Simulation summary

When a hexagonal MgPdGa(10-10) slab (P-62m) (slab thickness = 21.3 Å) is calculated with r2SCAN, the calculated VBM–CBM gap is 0.00 eV. We ran GW (G₀W₀@r²SCAN) on tetragonal Rb2TiCl4Br2 (I4/mmm) and found that its calculated VBM–CBM gap is 4.52 eV. We ran r2SCAN on a rhombohedral Pt2NiCu5(11-20) slab (R3m) (slab thickness = 6.6 Å) and found that its calculated VBM–CBM gap is 0.00 eV. When a monoclinic KAs2(010) slab (C2/m) (slab thickness = 10.9 Å) is calculated with HSE06, the calculated VBM–CBM gap is 0.65 eV. We ran PBEsol on a free-standing 2D crystal of Pt3S2Te2Se2 and found that its calculated VBM–CBM gap is 0.78 eV. When a tetragonal Ho2SbO2(100) slab (I4/mmm) (slab thickness = 3.8 Å) is calculated with HSE06, the calculated VBM–CBM gap is 0.00 eV. When monoclinic CsKI2O6 (Pm) is calculated with HSE06, the calculated VBM–CBM gap is 3.94 eV. When a rhombohedral MgPb4S2Se3(11-20) slab (R3m) (slab thickness = 6.2 Å) is calculated with HSE06 (remark: doubtful: the cells may differ in a second way, such as a distortion that only some of them made, so their differences needn't come from the stated change), the calculated VBM–CBM gap is 1.12 eV. When an orthorhombic Cd4ZnSTe4(100) slab (Imm2) (slab thickness = 4.4 Å) is calculated with HSE06, the calculated VBM–CBM gap is 2.42 eV. When a rhombohedral AlNbC2(11-20) slab (R-3m) (slab thickness = 7.8 Å) is calculated with HSE06, the calculated VBM–CBM gap is 0.00 eV. We ran r2SCAN on a tetragonal Co4Ni5(001) slab (I4/mmm) (slab thickness = 3.5 Å) and found that its calculated VBM–CBM gap is 0.00 eV. When BaCu2Si (P63/mmc) is calculated with HSE06, the calculated VBM–CBM gap is 0.00 eV.